Calculated properties

osmium (0001)/monolayer platinum diselenide contact by r2SCAN+rVV10 with HSE06 band edges (remark: this method failed a lab check: a barrier's change between two contacts, against spectra) -> n-type SBH 1.17 eV, p-type SBH 0.567 eV
κ-Hf₉W₄B by DFT (r2SCAN) -> magnetization M 0.00 Bohr magnetons per atom
film of aluminum arsenide (110) on calcium hexafluoroplatinate (011̄2) by r2SCAN+rVV10 with HSE06 band edges -> valence-band offset (film minus the substrate) 3.43 eV, conduction-band offset (film minus the substrate) 0.761 eV
zirconium silicon sulfide (001)/hexagonal boron nitride (0001) interface by r2SCAN+rVV10 with HSE06 band edges (remark: this method failed a lab check: a barrier's change between two metals on one substrate) -> n-type SBH 3.55 eV, p-type SBH 1.97 eV